Q: What does r2SCANh give for CuP2 in P2_1/c (structure relaxed at the r²SCAN level)?
A: The calculated minimum direct energy gap is 1.52 eV.

Task: estimate the PBE0 result for zinc-blende AlN.
Answer: calculated E_g 5.29 eV
In the lab, it shows a band gap of 5.34 eV (zincblende).